ZnO (space group P63mc) with 2.08% Hf occupancy of the Zn sites (8.8×10²⁰ Hf atoms per cm³), periodic charge-neutral doping, pristine r2SCAN lattice constants, SOC not included by LAK on r2SCAN geometries (remark: not checked against measurements) => Fermi energy measured from the bottom of the conduction band for rigid filling of the undoped host bands with as many electrons 1.437 eV, rigid-band density of states at the Fermi level of the undoped host at the same electron concentration 2.6e+21 per eV per cm³
Ge-doped GaAs (F-43m, 3.4×10²⁰ cm⁻³, 1.56% of Ga sites substituted), periodic charge-neutral doping, pristine r2SCAN lattice constants, SOC not included by LAK on r2SCAN geometries (remark: not checked against measurements) => Fermi energy measured from the bottom of the conduction band for rigid filling of the undoped host bands with as many electrons 0.479 eV, rigid-band density of states at the Fermi level of the undoped host at the same electron concentration 2.5e+21 per eV per cm³